Simulation summary

formula	theory	remark	log10 k$_{fwd}$ (s⁻¹) at 200 °C	log10 k$_{fwd}$ (s⁻¹) at 300 °C	log10 k$_{fwd}$ (s⁻¹) at 400 °C	base-10 logarithm of the per-site reverse rate constant in s⁻¹ at 300 °C and unit coverages
CHCCH* → CHCC* + H* on Mo(321)	harmonic transition-state theory on RPBE//rev-vdW-DF2	-	7.5	8.5	9.3	2.9
the reaction CNC(CH2)NC* → CH2CNC* + CN* on Ru(0001)	harmonic transition-state theory on r2SCAN+rVV10//rev-vdW-DF2	the same calculation in rev-vdW-DF2 missed its lab check on barriers	2.1	4.1	5.6	3.3